Computed values

* HgCdTe2 in P-4m2: r2SCAN+rVV10 LTC in the direction of easiest heat flow at 300 K from the phonon Boltzmann equation at the r2SCAN level 0.86 W m⁻¹ K⁻¹
* SrZr(BO3)2 in R-3: r²SCAN LTC in the direction of easiest heat flow at 300 K from the phonon Boltzmann equation at the r2SCAN level 5.25 W m⁻¹ K⁻¹